KCaVO4 (space group Cc), element: K | HSE | avg. E_bind per interstitial K atom: 0.49 eV | average open-circuit voltage (OCV) for K insertion: 0.49 V | volume expansion upon K insertion: -1.3 % | ΔE vs. competing phases (K-filled host): 71 meV per atom | calculated band gap after filling with potassium: 1.97 eV